{"compound": "Hf-Zr-Rh compound Hf4ZrRh", "space_group": "P4/mmm, No. 123", "system": "substitutional yttrium on the hafnium site (12-fold site), 25% Y-doped", "method": "r²SCAN", "near-Fermi-level density of states (DOS, window half-width ≈ 0.4 eV) [states/eV per atom]": 1.236}
{"compound": "Cu2GeS3", "space_group": "Imm2, No. 44", "system": "substitutional tin on the sulfur site (next to 2 Cu and 2 Ge), 1 out of 15", "method": "optB86b-vdW", "remark": "doubtful: the average over energy may be far from the value at the Fermi level itself, and can even change the other way", "near-Fermi-level density of states (DOS, window half-width ≈ 0.4 eV) [states/eV per atom]": 0.187}
{"compound": "Zr2Hf3C4N", "space_group": "R-3m, No. 166", "method": "r2SCAN+rVV10", "near-Fermi-level density of states (DOS, window half-width ≈ 0.4 eV) [states/eV per atom]": 0.158}
{"compound": "Ba3Cu4P4 (barium copper phosphide)", "space_group": "P-3m1, No. 164", "system": "substitutional boron on the phosphorus site (3-fold site), 1 out of 12", "method": "HSEsol", "near-Fermi-level density of states (DOS, window half-width ≈ 0.4 eV) [states/eV per atom]": 0.396}
{"compound": "V-Ir-Rh compound VIrRh2", "space_group": "P4/mmm, No. 123", "system": "neutral interstitial carbon atom, 32-atom host supercell", "method": "rev-vdW-DF2", "near-Fermi-level density of states (DOS, window half-width ≈ 0.4 eV) [states/eV per atom]": 0.725}
{"compound": "Ti-Mo-Cu compound Ti3MoCu2", "space_group": "P4/mmm, No. 123", "method": "vdW-DF3-opt2", "near-Fermi-level density of states (DOS, window half-width ≈ 0.4 eV) [states/eV per atom]": 1.110}
{"compound": "Cu3Sr2S4O", "space_group": "Imm2, No. 44", "method": "v2-sregTM", "near-Fermi-level density of states (DOS, window half-width ≈ 0.4 eV) [states/eV per atom]": 0.496}
{"compound": "Hf2Zr2MoC5 (hafnium zirconium molybdenum carbide)", "space_group": "R3m, No. 160", "system": "neutral hafnium antisite on the zirconium site (site 1 of 2), 30-atom host supercell", "method": "rev-vdW-DF2", "remark": "doubtful: the cells may differ in a second way, such as a distortion that only some of them made, so their differences needn't come from the stated change", "near-Fermi-level density of states (DOS, window half-width ≈ 0.4 eV) [states/eV per atom]": 0.220}
{"compound": "HfMoN (hafnium molybdenum nitride)", "space_group": "P3m1, No. 156", "method": "SCAN+rVV10", "near-Fermi-level density of states (DOS, window half-width ≈ 0.4 eV) [states/eV per atom]": 0.351}
{"compound": "SrCaIr2Si2 (strontium calcium iridium silicide)", "space_group": "P4mm, No. 99", "method": "HSE12s", "near-Fermi-level density of states (DOS, window half-width ≈ 0.4 eV) [states/eV per atom]": 0.399}
{"compound": "In4N3P", "space_group": "P3m1", "method": "r²SCAN", "near-Fermi-level density of states (DOS, window half-width ≈ 0.4 eV) [states/eV per atom]": 0.072}
{"compound": "PdPtGe", "space_group": "P4/nmm", "system": "neutral O interstitial, 24-atom cell", "method": "GGA-PBEsol", "near-Fermi-level density of states (DOS, window half-width ≈ 0.4 eV) [states/eV per atom]": 0.224}
{"compound": "A15 Nb3Ge", "method": "LDA", "near-Fermi-level density of states (DOS, window half-width ≈ 0.4 eV) [states/eV per atom]": 1.125}
{"compound": "V-Ir-Al compound V2Ir3Al", "space_group": "P4/mmm, No. 123", "system": "substitutional gallium on the aluminum site, 1 out of 4", "method": "r²SCAN", "near-Fermi-level density of states (DOS, window half-width ≈ 0.4 eV) [states/eV per atom]": 0.740}
{"compound": "Ba3GaO5 (barium gallium oxide)", "space_group": "I4/mcm, No. 140", "method": "GGA-PBEsol", "near-Fermi-level density of states (DOS, window half-width ≈ 0.4 eV) [states/eV per atom]": 1.020}
{"compound": "RuN2 (ruthenium nitride)", "space_group": "Pnnm, No. 58", "system": "substitutional gold on the ruthenium site, 1 out of 8", "method": "HSE", "near-Fermi-level density of states (DOS, window half-width ≈ 0.4 eV) [states/eV per atom]": 0.144}
{"compound": "HfNbCSn", "space_group": "P-3m1", "method": "r²SCAN", "near-Fermi-level density of states (DOS, window half-width ≈ 0.4 eV) [states/eV per atom]": 0.364}
{"compound": "Ag4Ba2SbAs3", "space_group": "C222, No. 21", "system": "substitutional lead on the arsenic site (5-fold site), 1 out of 9", "method": "GGA-PBEsol", "near-Fermi-level density of states (DOS, window half-width ≈ 0.4 eV) [states/eV per atom]": 0.347}
{"compound": "VSn2Pt2Se10", "space_group": "P-3m1", "system": "neutral V-on-Pt antisite, 45-atom cell", "method": "rVV10", "near-Fermi-level density of states (DOS, window half-width ≈ 0.4 eV) [states/eV per atom]": 0.408, "DOS spin polarization near EF [%]": 54.44, "total magnetization of the cell [μ_B]": 4.876, "largest single-site spin moment (m_max) [μ_B]": 1.515}
{"compound": "Zr6NbMoC8 (zirconium niobium molybdenum carbide)", "space_group": "C2/m, No. 12", "method": "r²SCAN", "near-Fermi-level density of states (DOS, window half-width ≈ 0.4 eV) [states/eV per atom]": 0.235}
{"compound": "Mg-La-Rh compound Mg3LaRh8", "space_group": "Cm, No. 8", "system": "neutral magnesium antisite on the rhodium site (site 2 of 4), 36-atom host supercell", "method": "r²SCAN", "near-Fermi-level density of states (DOS, window half-width ≈ 0.4 eV) [states/eV per atom]": 0.772}
{"compound": "Ca4Sn2N (calcium tin nitride)", "space_group": "I41/amd, No. 141", "system": "substitutional oxygen on the nitrogen site, 1 out of 4", "method": "GGA-PBEsol", "near-Fermi-level density of states (DOS, window half-width ≈ 0.4 eV) [states/eV per atom]": 0.479}
{"compound": "TiS", "space_group": "P63/mmc", "system": "P substituting for S, 1 in 18", "method": "optB88-vdW", "near-Fermi-level density of states (DOS, window half-width ≈ 0.4 eV) [states/eV per atom]": 0.677}
{"compound": "Sc2TiN3 (scandium titanium nitride)", "space_group": "I4/mmm, No. 139", "system": "substitutional boron on the nitrogen site (next to 5 Sc and 1 Ti), 1 out of 15", "method": "LDA", "near-Fermi-level density of states (DOS, window half-width ≈ 0.4 eV) [states/eV per atom]": 0.191}
{"compound": "ZrTiW2Si8 (zirconium titanium tungsten silicide)", "space_group": "C222, No. 21", "system": "neutral silicon-site vacancy (next to 5 Si, 2 Ti, 2 W and 1 Zr), 24-atom host supercell", "method": "GGA-PBEsol", "near-Fermi-level density of states (DOS, window half-width ≈ 0.4 eV) [states/eV per atom]": 0.322}
{"compound": "Hf4Co7Ge6 (hafnium cobalt germanide)", "space_group": "Im-3m, No. 229", "system": "substitutional tungsten on the hafnium site, 1 out of 8", "method": "GGA-PBEsol", "near-Fermi-level density of states (DOS, window half-width ≈ 0.4 eV) [states/eV per atom]": 0.580, "DOS spin polarization near EF [%]": 1.94, "total magnetization of the cell [μ_B]": 1.087, "largest single-site spin moment (m_max) [μ_B]": 0.258}
{"compound": "Sr-Rh-Pt compound Sr6RhPt", "space_group": "P-31c, No. 163", "system": "neutral platinum self-interstitial, 32-atom host supercell", "method": "rev-vdW-DF2", "near-Fermi-level density of states (DOS, window half-width ≈ 0.4 eV) [states/eV per atom]": 0.592}
{"compound": "Ni-Pd-Au-Zn compound NiPdAuZn3", "space_group": "I4/mmm, No. 139", "method": "SG4", "near-Fermi-level density of states (DOS, window half-width ≈ 0.4 eV) [states/eV per atom]": 0.325}
{"compound": "Ta5W3", "space_group": "P4/mmm", "system": "Sc substituting for Ta (site 3 of 3), 1 in 20", "method": "r²SCAN", "near-Fermi-level density of states (DOS, window half-width ≈ 0.4 eV) [states/eV per atom]": 0.932}
{"compound": "Ca-Ag-In compound CaAg6In6", "space_group": "C2/m, No. 12", "system": "substitutional zinc on the silver site (site 1 of 2), 1 out of 12", "method": "r2SCAN+rVV10", "near-Fermi-level density of states (DOS, window half-width ≈ 0.4 eV) [states/eV per atom]": 0.301}
{"compound": "AgCuSnTe3 (silver copper tin telluride)", "space_group": "P21/m, No. 11", "method": "HSE", "near-Fermi-level density of states (DOS, window half-width ≈ 0.4 eV) [states/eV per atom]": 0.417}
{"compound": "Mo2Ti2S5Se3", "space_group": "P3m1, No. 156", "system": "neutral molybdenum-site vacancy (next to 3 S and 3 Se), 36-atom host supercell", "method": "rev-vdW-DF2", "near-Fermi-level density of states (DOS, window half-width ≈ 0.4 eV) [states/eV per atom]": 0.468}